At the BLYP level, SrAg2Hg (Cmcm, #63) (uniaxial strain ∥ [001]: +3.6%) shows an electronic DOS in a window of about ±0.2 eV centered on the Fermi energy of 0.394 states/eV per atom.